[r2SCAN+rVV10] VO2Cl [Pnma]: shear modulus = 18 GPa, Young's modulus = 43 GPa